DFT results

r²SCAN predicts that Fe substituting for Pt (next to 4 Ge, 4 Pt and 2 Si) in Pt2GeSi [Pmc21] (1 in 16) has a density of states within about 0.4 eV of the Fermi level of 0.247 states/eV per atom.
rVV10 predicts that monoclinic Sn2Pb3Ge3Te2Se6 [Cm] has an energy of formation of -0.34 eV per atom.
MACE-MPA-0+D3(BJ) (machine-learned potential) gives a freestanding sheet of monoclinic Hf3S4Se2 [Cm] (2-layer-thick film) a cleavage energy of 0.42 J/m².
LDA gives a (11-20)-oriented surface of trigonal NbVC [P3m1] (film thickness 7.5 Å) (remark: doubtful: it includes the strain energy of another functional's geometry) a surface energy of 3.49 J/m².
GGA-PBEsol predicts that a neutral Hf vacancy defect (site 1 of 3) in trigonal HfSiC2 [P3m1] (simulation box of 36 atoms) has a mean outward shift of the defect site's first shell of neighbours of -0.017 Å and a largest shift of a host atom of 0.199 Å.
PBE+D3(BJ) predicts that I substituting for Te in trigonal In3GaTeSe3 [P3m1] (site fraction 1/4) has a lattice constant a of 4.051 Å, a lattice constant c of 16.72 Å, a mean distance from the doped site to its 3 nearest neighbours of 2.839 Å and a change in volume per atom of 0.362 %.
LDA gives a freestanding sheet of monoclinic W3MoS8 [Cm] (2-layer-thick film) (remark: doubtful) an ionization potential of 5.47 eV.
LDA predicts that a (11-20)-oriented surface of hexagonal HfTiN2 [P-6m2] (film thickness 9.0 Å) has a mean distance to the nearest neighbour of 2.066 Å, a distance between the film's outermost nuclei of 7.573 Å and a shortest distance between two atoms of 1.945 Å.
GGA-PBE predicts that a neutral Sn vacancy defect (site 1 of 3) in hexagonal SnC [P63mc] (36-atom supercell, Sn-rich conditions) has a defect formation energy of 5.99 eV.
LDA gives monoclinic Si6CGe5 [Cm] a density of states within about 0.4 eV of the Fermi level of 0.094 states/eV per atom.
MACE-MPA-0 (machine-learned potential) gives Cd substituting for Al (site 2 of 3) in trigonal Ga5Al3Se8 [P3m1] (site fraction 1/12) (remark: doubtful: it includes the strain energy of another functional's geometry) a substitution energy of 1.10 eV.
GGA-PBEsol gives Cu substituting for Mg (site 2 of 3) in Mg3Zn5O8 [Pm] (1 in 6) a lattice constant a of 7.666 Å, a lattice constant b of 3.253 Å, a lattice constant c of 7.621 Å, a mean distance from the doped site to its 4 nearest neighbours of 1.986 Å and a change in volume per atom of -0.096 %.